First-principles data

magnesium mercury selenide (MgHgSe2) (space group R3m), -0.8% biaxial strain in the (0001) plane by vdW-DF-C09 → volume 27.7 Å³ per atom
SnSi9C2 (space group Cm), -2% uniaxial strain along [010] by GFN1-xTB (tight binding) → volume 18.2 Å³ per atom